First-principles data

Compound; Symmetry; Method; Calculated band gap Eg [eV]; measured
TiTa6V12WS38; P-3; DFT (r2SCAN); 0.00; -
Zr4Co7Sn4; I-42m; DFT (r2SCAN); 0.00; -
Mg2ScSbN4; P2/c; r2SCAN+rVV10; 2.55; -
OsC3O3Cl2; P31; DFT (r2SCAN); 3.54; -
BiScS3; R-3; HSE06+D3; 2.08; -
LiSbO3; R-3; hybrid DFT (HSE06); 4.57; -
TiO2; P21/m; DFT (r2SCAN); 2.92; TiO2 (TiO2(B)): band gap 3.0 eV (n-type)
Cd7PdCl12F6; P312; HSE06+D3; 2.96; -
TlO(OH); Pnma; hybrid DFT (HSE06); 1.45; -
Li5MgNbP4; Pmmn; hybrid DFT (HSE06); 1.73; -
Ca7Si2As2; Fd-3m; hybrid DFT (HSE06); 1.02; -
RbNaSnGeO5; P21/c; r2SCANh; 3.73; -